| compound | space group | functional | result |
|---|---|---|---|
| V4WMn3 | P4/mmm | DFT-r2SCAN | logarithmic volume derivative of the magnetic moment 2.19; bulk modulus 114 GPa |
| Cu4Ca2GeSb3 | #115 | DFT-r2SCAN | size of the Ge NMR quadrupolar coupling CQ 71.9 MHz; highest-frequency Ge NQR line 12.0 MHz |
| NpYNa2O6 | #14 | DFT-r2SCAN | formation energy -2.81 eV per atom |
| InKRb2Br6 | #14 | r2SCAN+rVV10 | principal EFG component Vzz at the Rb site -1.76 ×10²¹ V/m²; (Vxx − Vyy)/Vzz at the Rb site 0.24; size of the Rb NMR quadrupolar coupling CQ 5.67 MHz; highest-frequency Rb NQR line 2.86 MHz; principal EFG component Vzz at the K site 0.47 ×10²¹ V/m²; (Vxx − Vyy)/Vzz at the K site 0.45 |
| AlGaPdSr | #160 | DFT-r2SCAN | resistivity × MFP, worst axis 34.3 ×10⁻¹⁶ Ω m²; current spin polarisation P 9 % |
| Zr2CoH5 | P4/ncc | DFT-r2SCAN | magnetic moment at the Co site 1.06 μB |
| W2GdNaO8 | #82 | DFT-r2SCAN | shortest W–O bond length 1.79 Å; shortest Gd–O bond length 2.40 Å; shortest Na–O bond length 2.47 Å |
| Ba6PtS5 | C2/m | r2SCAN+rVV10 | ratio of bulk modulus to shear modulus 1.79; P-wave velocity VP 3.99 km/s; S-wave velocity VS 2.26 km/s; mean acoustic wave velocity 2.51 km/s; ΘD 234 K; minimum lattice thermal conductivity 0.47 W/(m K) |
| Mo2Cs3O8H | #12 | DFT-r2SCAN | formation energy -2.13 eV per atom |
| Cr2TeSe2 | Immm | DFT-r2SCAN | calculated insulating-spin bandgap 1.42 eV |
| Sn2AlLa2 | #12 | DFT-r2SCAN | reflectivity (450 nm) 48 %; reflectivity (550 nm) 48 %; reflectivity (633 nm) 50 %; reflectivity (650 nm) 50 % |
| Nb2Se9 | #2 | r2SCAN+rVV10 | single-crystal elastic constant C45 4.3 GPa; single-crystal elastic constant C46 3.9 GPa; single-crystal elastic constant C56 6.8 GPa |
| MgCr3(SO4)6 | R3 | r2SCAN+U shifted to the HSE06 gap | refractive index extrapolated to infinite wavelength 1.94; ε∞ 3.78; optical constant n at 589 nm 1.83; long-wavelength Δn 0.050; birefringence at 589 nm 0.691; energy at which direct absorption first reaches 1 per micrometre 1.44 eV |
| Sr2In2Ga | C2/m | DFT-r2SCAN | volume-normalized absorption cross section of a small nanosphere in water (400–700 nm) 15 μm²/μm³; volume-normalized absorption cross section of a small nanosphere in water (700–1350 nm) 4.6 μm²/μm³ |
| La3Pd3Ge8 | C2/m | DFT-r2SCAN | ⟨q_Bader⟩(La) 1.54 e; ⟨q_Bader⟩(Pd) -0.69 e; ⟨q_Bader⟩(Ge) -0.32 e |
| RuNb4 | #12 | DFT-r2SCAN | optical dielectric constant (real part, 633 nm) -10; absorptive part ε2 of the complex permittivity for 633 nm light 29 |